DFT results

Compound; Functional; Remark; E_a,fwd (from the adjacent pre-TS minimum) [eV]; Reverse reaction barrier, E_b,rev, from the minimum reached by downhill relaxation from the TS to the product side [eV]
reaction AlH2(N(CH3)3)* → AlH(N(CH3)3)* + H* on Al3Ta(110); non-spin-polarized r2SCAN+rVV10//rev-vdW-DF2 in VASP; "the same calculation in rev-vdW-DF2 missed its lab check; these minima needn't be the lowest"; 0.510; 0.020
the reaction RuO(CH2CHCH2)* → Ru(CH2CHCH2)* + O* on Ru(0001); non-spin-polarized r2SCAN+rVV10//rev-vdW-DF2 in VASP; "the same calculation in rev-vdW-DF2 missed its lab check; these minima needn't be the lowest"; 0.211; 0.421
cyclo[C(O)CCHCHCH]* → CHCHCHCCO* on Cu(111); non-spin-polarized r2SCAN+rVV10//rev-vdW-DF2; "the same calculation in rev-vdW-DF2 missed its lab check; these minima needn't be the lowest"; 1.462; 0.673
reaction CHC* → CH* + C* on γ-TiAl(110); non-spin-polarized r2SCAN+rVV10//rev-vdW-DF2 in VASP; "the same calculation in rev-vdW-DF2 missed its lab check; these minima needn't be the lowest"; 0.980; 1.128